Calculated properties

Task: estimate the r²SCAN+rVV10 result for BaO2(110) (I4/mmm) with a Cu2SnTe3(010) (Imm2) overlayer, lattice match 3 (remark: this method failed a lab check: work of separation).
Answer: interface separation energy 0.369 J/m^2

Task: estimate the r²SCAN+rVV10 result for SnSe(010) (Cmcm) with a RuSe2(100) (Pa-3) overlayer.
Answer: interface separation energy 0.700 J/m^2, shortest interfacial contact distance 2.80 Å and interfacial dipole shift 0.638 eV